## a free-standing (101) film of 8 cation layers cut from polar orthorhombic (Pca21) HfO2, polar axis c, with 4 H2O taken up on each face per 36 Å² cell
r2SCAN+rVV10 results
remark: not checked against measurements; includes the effect of the field from its faces' net charge; it may have no barrier to the lower form; only metastable
energy relative to the most stable structure found for this film: 98 meV per cation